Simulation summary

Q: What does PET-OMAD-S (machine-learned potential) give for SnPbGeSi (I212121)?
A: The bulk modulus is 49 GPa.